Computed values

Crystal	Space group	Case	Theory	Remark	Result
4H-SiC	P63mc	P on C's site next to P on Si's site, 4H polytype, charge +1, spin 1/2, on the hexagonal site of C and the quasi-cubic site of Si, about Cs symmetry, nucleus: C with 4 Si at 1.88 to 1.89 Å, 4.49 Å from the atom with the most spin, mean of 2 alike	DD-PBE0 on HSE06 geometries	this charge is never the stable one	carbon-13 contact hyperfine coupling 18.6 MHz; dipolar ¹³C hyperfine coupling constant T (A∥ = a_iso + 2T) 0.71 MHz; net spin within the atom's Voronoi cell 0.009 electrons
C	Fd-3m	O on C's site next to O on C's site, charge -1, spin 1/2, about Cs symmetry, nucleus: C with 3 C at 1.48 to 1.49 Å, with the most spin	r2SCAN on HSE06 geometries	in a test radical the isotropic part was over 25% off the all-electron value	carbon-13 contact hyperfine coupling 223 MHz; dipolar ¹³C hyperfine coupling constant T (A∥ = a_iso + 2T) 74.4 MHz